| formula | symmetry | system | theory | remark | highest power factor over relaxation time (300 K) [×10¹⁰ W/(m K² s)] | highest power factor over relaxation time (600 K) [×10¹⁰ W/(m K² s)] | highest power factor over relaxation time (900 K) [×10¹⁰ W/(m K² s)] |
|---|---|---|---|---|---|---|---|
| Cs4KLiGa2F12 | R-3m | holes | r2SCAN+SOC | The holes are so heavy that they may hop rather than move in bands, which the calculation assumes | 2.3 | 2.5 | 2.3 |
| Al2SrH2 | P-3m1 | positive charge carriers (holes) | HSE06+SOC | - | 2.1 | 7.6 | 17 |